ZnMg₂YN₃ (P6₃/mmc), temperature: 300 by Boltzmann equation in PET-MAD, on a structure that the potential relaxed and DFT didn't -> share of the lattice thermal conductivity that is tunnelling between modes at 300 K by the Boltzmann equation in a learned potential 2 %, share of the heat-carrying phonons' scattering that is by four-phonon collisions at 300 K by the Boltzmann equation in a learned potential 3 %, free path beyond which half of the heat is carried at 300 K by the Boltzmann equation in a learned potential 32.2 nm